Simulation summary

When the (0001) surface of SnGe [P63/mmc] (14.1 Å film, hydrogen-capped) is calculated with HSE, the ionization energy is 4.69 eV.

We ran MVS on a sheet of RhNbSe2Te2 [Pm] (1 layer) (remark: doubtful) and found that its ionization energy is 5.40 eV.

When a (11-20)-oriented F6Mn2Sn surface [P-31m] (5.5 Å slab) is calculated with GGA-PBEsol, the ionization energy is 5.03 eV.

When the (001) surface of ZnO2 [Pa-3] (4.9 Å film) is calculated with HSE, the ionization energy is 6.28 eV.

We ran r²SCAN on the (001) surface of K2Ag2GeS4 [Fddd] (20.7 Å film) and found that its ionization energy is 5.04 eV.

When the (001) facet of BaMoO4 (barium molybdate(VI)) [P21/m] (14.9 Å slab) is calculated with BLYP, the ionization energy is 5.02 eV.

We ran HSE on a (010) film of Ba2InPbP (about 10 Å thick (on the ordered crystal's own axes)) (remark: doubtful: this k-mesh is coarse for a metal) and found that its ionization energy is 3.41 eV.

We ran GGA-PBEsol on an Y atom occupying a Sc lattice site (YSc) in a sheet of Sc2Se3 (scandium sesquiselenide) (site fraction 1/14) and found that its ionization energy is 6.25 eV.

When a (100)-oriented MgN2Zr surface [Pnma] (9.6 Å slab) is calculated with HISS, the ionization energy is 5.10 eV.

When the (110) facet of BiNbO4 (bismuth orthoniobate) [Cmc21] (7.6 Å slab) is calculated with MS2, the ionization energy is 6.85 eV.

We ran r²SCAN on a (001)-oriented F6FeY surface [Fm-3m] (4.1 Å slab) and found that its ionization energy is 6.83 eV.

When the (100) surface of AgCd2AlSe4 [I-42m] (12.0 Å film) is calculated with HISS, the ionization energy is 6.85 eV.

We ran LDA on the (010) surface of ScSeS [P-1] (9.6 Å film) and found that its ionization energy is 5.68 eV.

We ran r²SCAN on the (110) surface of Sc2InAlN4 [P4mm] (11.1 Å film) and found that its ionization energy is 4.03 eV.

We ran vdW-DF2 on a (100)-oriented O3SZn4 surface [I-42m] (11.9 Å slab) and found that its ionization energy is 5.16 eV.

When a (100)-oriented KNa2P surface [Pmmn] (4.9 Å slab) is calculated with GGA-PBEsol, the ionization energy is 2.56 eV.

We ran r²SCAN on a (100)-oriented CsNaPo surface [P4/nmm] (13.4 Å slab) and found that its ionization energy is 3.85 eV.

When a sheet of CdI2 is calculated with AM05, the ionization energy is 6.20 eV.

We ran rev-vdW-DF2 on a sheet of WMo2S4Te2 [Cm] (1 layer) and found that its ionization energy is 5.32 eV.

When the (001) facet of SrMoO4 (strontium molybdate(VI)) [P21/c] (7.0 Å slab) is calculated with GGA-PBEsol, the ionization energy is 7.27 eV.

When the (10-11) surface of Ca3N2 [P-3m1] (14.8 Å film) is calculated with TASK, the ionization energy is 1.83 eV.

When a (10-10) film of BaO (about 8 Å thick, with Pb for the outermost Ba) is calculated with SCAN+rVV10, the ionization energy is 4.72 eV.

When a (100)-oriented CaK2S4Sn2 surface [C2/m] (6.5 Å slab) is calculated with GGA-PBEsol, the ionization energy is 4.22 eV.

When a (110)-oriented ordered Cd0.5Zn0.5S surface [Pmc21] (3.4 Å slab) is calculated with GGA-PBEsol, the ionization energy is 5.86 eV.